We ran PBEsol on the (11-20) surface plane of MgZnO2 (space group P3m1) (9.8 Å film) and found that its E_vac − E_CBM is 3.67 eV.